DFT results

When Ta2TiNb12 (I4/m, tetragonal) is calculated with hybrid DFT (HSE06), the computed band gap is 0.0 eV.

When a (101) film of Nb5Ga3 (about 11 Å thick, with Ta for the outermost Nb) is calculated with DFT-PBEsol, the computed band gap is 0.0 eV.

We ran HSEsol on HfSnTe2 (P4mm, tetragonal) and found that its computed band gap is 0.0 eV.

When Nb6Mo(1 0 0) (C2/m, monoclinic) (15.3 Å film) is calculated with DFT (r2SCAN), the computed band gap is 0.0 eV.

When silver orthosilicate(0 0 1) (P4_2/n, tetragonal) (4.6 Å film) is calculated with HSE12s, the computed band gap is 1.7 eV.

When V4InAlC2(11-20) (P-6m2, hexagonal) (5.9 Å film) is calculated with DFT (r2SCAN), the computed band gap is 0.0 eV.

We ran DFT (r2SCAN) on a (110)-oriented slab of magnesium metagermanate (about 8 Å thick, with S for the outermost O) and found that its computed band gap is 1.1 eV.

We ran hybrid DFT (HSE06) on gallium(0 1 0) (Cmcm, orthorhombic) (16.0 Å film) and found that its computed band gap is 0.0 eV. Measurements on bulk Ga (phase not stated) find a band gap of 0 eV (a metal, no gap).

When RhCoCu2Al6(11-20) (P3m1, trigonal) (8.1 Å film) is calculated with hybrid DFT (HSE06), the computed band gap is 0.0 eV.

When CaZrP(1 0 0) (P4/nmm, tetragonal) (10.3 Å film) is calculated with hybrid DFT (HSE06), the computed band gap is 0.0 eV.

We ran DFT-PBEsol on Hf6FeNi (I4/mmm, tetragonal) and found that its computed band gap is 0.0 eV.

When Cs3Rb2CuBiSb (R3m, rhombohedral) is calculated with DFT (r2SCAN), the computed band gap is 1.1 eV.

We ran DFT (LDA) on a two-dimensional structure of TeSe2 (C2/m, monoclinic) (1 layer) and found that its computed band gap is 1.3 eV.

When Ca3Ir2Zn3(0 0 1) (Cmcm, orthorhombic) (14.8 Å film) is calculated with DFT (LDA), the computed band gap is 0.0 eV.

When a (110)-oriented slab of Y5PdTe4 (about 13 Å thick (on the ordered crystal's own axes), with Se for the outermost Te) is calculated with SG4, the computed band gap is 0.0 eV.

We ran HISS on the (110) surface of Sc2ZrPd (P4/mmm) (7.0 Å film) and found that its computed band gap is 0.0 eV.

When the (010) surface of Y2ScAlO6 (P21/c) (8.3 Å film) is calculated with DFT (r2SCAN), the computed band gap is 4.0 eV.

We ran r2SCAN+rVV10 on CsLi2BiBr6(11-20) (R-3, rhombohedral) (10.4 Å film) and found that its computed band gap is 3.1 eV.

We ran r2SCAN+D3(BJ)-ATM+SOC on a two-dimensional structure of Sn2S3Te (C2/m, monoclinic) (1 layer) and found that its computed band gap is 0.9 eV.

When the (010) surface of Mn2HfWO8 (Cmmm) (3.5 Å film) is calculated with PBEsol+SOC (remark: not the ground state), the computed band gap is 1.1 eV.

We ran DFT (r2SCAN) on LaY5As5P (Cm, monoclinic) and found that its computed band gap is 0.0 eV.

When TiCu2Ag2Al (Amm2) is calculated with DFT (r2SCAN), the computed band gap is 0.0 eV.

We ran HISS on a (100)-oriented slab of Fe4Pd4Ni5 (about 9 Å thick (on the ordered crystal's own axes), with Co for the outermost Fe) and found that its computed band gap is 0.0 eV.

We ran hybrid DFT (HSE06) on SrZn3(1 0 0) (C2/m, monoclinic) (6.1 Å film) and found that its computed band gap is 0.0 eV.